DFT results

When ScHgGaAl [Pmmm] is calculated with HSE06 hybrid DFT, the frequency of the lowest Γ-point optical mode (negative values denote imaginary frequencies) is 80.54 1/cm.
We ran DFT-LDA on In₃Ga₃S₃Te₂Se [P31m] and found that its frequency of the lowest Γ-point optical mode (negative values denote imaginary frequencies) is 46.07 1/cm.
When IrPt2 [Immm] is calculated with DFT (PBEsol), the frequency of the lowest Γ-point optical mode (negative values denote imaginary frequencies) is 108.7 1/cm.
We ran MACE-MPA-0+D3(BJ) (machine-learned potential) on CsScS₂ [P6₃/mmc] (-4.5% uniaxial strain parallel to [11̄00]) and found that its frequency of the lowest Γ-point optical mode (negative values denote imaginary frequencies) is 51.50 1/cm.
We ran DFT (PBEsol) on Ga5C3N [P63mc] (on the lattice of Al5C3N) and found that its frequency of the lowest Γ-point optical mode (negative values denote imaginary frequencies) is 50.01 1/cm.
We ran HSE06 hybrid DFT on Te [P3₁21] and found that its frequency of the lowest Γ-point optical mode (negative values denote imaginary frequencies) is 82.97 1/cm.
We ran r2SCAN meta-GGA on Ba₂MgF₆ [I4/mmm] ((001)-plane biaxial strain: +1.5%) and found that its frequency of the lowest Γ-point optical mode (negative values denote imaginary frequencies) is 78.64 1/cm, its mean electronic dielectric constant ε∞ is 2.389, its long-wavelength index of refraction (isotropic average) is 1.546 and its Δn (ne − no) is -0.014.
When LaAl₂Si₂ [P3̄m1] is calculated with DFT (PBEsol), the frequency of the lowest Γ-point optical mode (negative values denote imaginary frequencies) is 133.2 1/cm.